Calculated properties

r2SCAN gives the recoil ejection of MoF from the surface of initially adsorbate-free Mo(110) slab with F added at an areal density of 7.2 nm⁻² (kick along the outward normal to the group MoF as a whole with ligands that it shared with its neighbours, which has 10 Mo-Mo, 1 Mo-F and 2 F-Mo bonds to the surface and whose Mo lies 1.40 Å below the highest atom, 0.84 nm² cell at 0 K) (remark: this method missed its lab check on differences between elements' cohesive energies) an energy to remove a neutral MoF fragment to infinity without any relaxation of 8.63 eV. PBEsol gives tantalum trialuminide (TaAl3) in I4/mmm (D022 structure, under a constant hydrostatic tension of 2 GPa, in tension along [001], other stresses relaxed, stress and strain counted from the hydrostatic state) a tensile stress (true) at 1% extension of 2.55 GPa, a tensile stress (true) at 2.5% extension of 6.19 GPa, a tensile stress (true) at 5% extension of 11.7 GPa, a tensile stress (true) at 7.5% extension of 16.4 GPa, a tensile stress (true) at 10% extension of 20.4 GPa and a tensile stress (true) at 12.5% extension of 23.5 GPa. r2SCAN gives near-interfacial V_N (H added) in Si2N2O/Si(001) (0.2 Å into the Si from interface 1) (remark: one site in one model; the defect moves or rebonds away from this site; this method missed its lab check) a r(Si-H) at charge 0 of 1.480 Å, a harmonic Si-H bond-stretching frequency, q = 0 of 2248 1/cm, an anharmonic Si-H stretch wavenumber, charge state 0 of 2194 1/cm, a harmonic Si-D stretch wavenumber at charge state 0 of 1617 1/cm and an anharmonic fundamental Si–²H stretch wavenumber, charge state 0 of 1589 1/cm. binary-encounter-Bethe (BEB) theory on G0W0 levels//ωB97X-D3(BJ) gives gaseous ZrH2Cl (name: chlorodihydridozirconium) (remark: not checked against measurements; a structure keeps a stray imaginary mode) a total electron ionization (EI) cross-section maximum of 9.74 Å² and an electron impact energy at maximum σ_ion of 63 eV. PBEsol ΔSCF on r2SCAN+rVV10 geometries gives a C atom (bonded to 3 H and C; C-C 1.52 Å) of intact adsorbed ZnEt2 on Ru(0001)-(2×2) with 0.25 ML of O in hcp sites (coverage 0.57 per nm²) (remark: not checked against measurements; at best metastable, as a reacted form is lower) a C 1s core-level shift vs. C bonded to 3 H and C in gaseous DEZ (adsorbate-free surface work function added) of -1.25 eV. HSE06 predicts that a Si vacancy near the interface of SiO2 on relaxed Si0.5Ge0.5(001) (0.8 Å into the Si0.5Ge0.5 from interface 2, at a site bonded to 1 Ge + 2 O + 1 Si) (remark: one site in one model; the defect moves or rebonds away from this site; this method missed its lab check) has an effective electron correlation energy, U_eff, of the defect in charge state -1 of 0.35 eV. PBEsol gives (Dy, H) co-doped rutile TiO2 (1 Ti-site Dy and 1 interstitial H in 16 f.u.) (lowest arrangement found, stress-free, space group P1, the ideal rutile cell's axes a ≤ b) (remark: the same calculation in r2SCAN+rVV10 missed its lab check; the rutile cell can't hold a distortion that may lower it; the cell is polar, so this may be a frozen ferroelectric's response; undoped rutile TiO2 comes out much too soft) a soft-mode wavenumber along a of 36 1/cm, a soft-mode frequency (E ∥ b) of 47 1/cm, a soft-mode frequency along the c axis of 64 1/cm, a fraction of the a-axis ionic permittivity due to the soft mode of 0.16, a soft-mode dielectric strength normalised to the sum over all polar phonons (E ∥ b) of 0.37 and a fraction of the c-axis ionic permittivity due to the soft mode of 0.30. HSE06 predicts that the S_C-C_i associate in 4H-silicon carbide in P63mc (4H polytype, charge +1, spin 1/2, on the hexagonal site of C, about C1 symmetry, nucleus: C with 1 C at 1.42 Å and 2 Si at 1.73 to 1.97 Å, part of the defect and with the most spin) has a carbon-13 contact hyperfine coupling of 38.5 MHz, a ¹³C anisotropic hyperfine parameter b (A∥ = a + 2b) of 47.9 MHz, a local spin population from Voronoi analysis of 0.525 electrons, a spin-up minus spin-down s occupation in the atom's PAW sphere of 0.014 electrons and a p-orbital spin population in the atom's PAW sphere of 0.264 electrons. B3LYP-D4/C-PCM predicts that transition state 2 of the Si(OH)3-NHSi(NH2)3 + OH⁻ reaction in water (Si-N cleavage, silicon nitride cluster model) (3 further explicit waters, etchant at 1 mol/L, associative path; at this point: H transfer) has a d(Si–N) for the bond to the leaving group of 1.933 Å and an unsigned wavenumber of the imaginary mode of 1086 1/cm. HSE06 (partly with r2SCAN force constants) + T-matrix and Boltzmann transport gives the Rh_Ge defect in zinc blende Ge0.5Si0.5 (ordered model, neutral, 1 unpaired electron, 1e20 defects/cm³) (remark: the same calculation in r2SCAN missed its lab check; leaves out scattering by the defect's spin or reorientation; rough, as its electronic state depends on the k-points; the real, disordered material conducts heat much less well) a lattice thermal conductivity at 300 K with defect scattering from the mass difference only of 104 W/m-K and a lattice thermal conductivity at 300 K with defect scattering from force-constant changes only of 32.0 W/m-K. HISS + one-dimensional multiphonon theory with HSE06 coupling predicts that Li on Ga's site next to a vacancy of O in β-Ga2O3 in C2/m (on the O site with 3 Ga neighbours at a mean 1.91 Å and the Ga site with 6 O neighbours at a mean 2.00 Å, net spin 1 μB at charge -1 and 0 μB at charge -2, in a metastable form at charge -2) (remark: one charge is never the lowest (negative U); one vibration describes it poorly; such values missed their lab check badly, and real capture can be far faster) has a direct multiphonon electron capture cross-section at 300 K, charge state -1 of 2.7e-15 cm². BEEF-vdW on rev-vdW-DF2 geometries predicts that an ordered monolayer of the amine C10H6F17N (R-NH2 → RNH2*, R = 1H,1H,2H,2H-perfluorodecyl) on Ti(0001) (clean surface) (2.69 molecules per nm², 1 per cell) (remark: not checked against measurements; r2SCAN+rVV10's magnetism here may be an artefact) has a work function of the unfunctionalized surface of 4.53 eV. TASK on r2SCAN geometries gives Sb-doped anatase TiO2 (I41/amd) with 1.56% of the Ti sites substituted (4.6×10²⁰ cm⁻³) (periodic array of neutral dopants, at the undoped r2SCAN lattice, no spin-orbit coupling) (remark: not checked against measurements) a calculated energy gap of the pure host crystal of 2.993 eV. RPBE//r2SCAN+rVV10 predicts that the reaction O-H* + SiH(NMe2)3 → O-SiH(NMe2)2* + HNMe2 (first ligand exchange) on hydroxylated monoclinic-phase HfO2(-111) at 2.3 terminal plus 2.3 bridging OH per nm² (1.31 nm² cell) (remark: r2SCAN+rVV10 missed its lab check on barriers; a higher saddle may lie on the way; includes a rearrangement after desorption) has an overall kinetic barrier (largest E_later − E_earlier over all pairs of states, counting desorption) of 1.98 eV. RPBE//rev-vdW-DF2 predicts that the reaction Ir(acac)3* → Ir(acac)2* + acac* on Ir(111) predosed with 3.1 C2H5 per nm² (1.61 nm² cell, acac: acetylacetonate) (remark: any barrier to entering the layer is left out; DFT didn't follow the whole path) has an E_TS − E(gas-phase reactant) of 5.13 eV. one-shot HSE06 on r2SCAN+rVV10 orbitals and geometries gives a substrate-free Hf0.5Zr0.5O2 film with a thickness of 6 cation layers, cut parallel to the (001) plane of the polar Pca21 crystal (polar axis c, Hf and Zr in alternate planes, at -3% biaxial strain, with 1 × (OH⁻ added on the positive face and H⁺ added on the negative face) per 25 Å² cell) (remark: not checked against measurements; rough, as the bare film leaves this phase) an E(products) − E(reactants) per pair of charges put on the faces when the bare slab takes up H2O of 0.211 eV.